## rhombohedral potassium hexafluorobromate (R3̄m, No. 166), (112̄0)-oriented surface, 7.7 Å film
HISS+SOC results
electron affinity: 3.77 eV

## Li2SrAsH (Cmcm), (100) surface, 6.3 Å film
r²SCAN results
electron affinity: 2.27 eV

## monoclinic ordered GaSe₀.₇₅S₀.₂₅ (Cm, No. 8), free-standing 2D crystal, 2 layers
rev-vdW-DF2 results
remark: doubtful
electron affinity: 4.36 eV

## tetragonal PdRb₂H₂ (I4/mmm, No. 139), (001)-oriented surface, 19.0 Å film
GGA-PBEsol results
electron affinity: 0.88 eV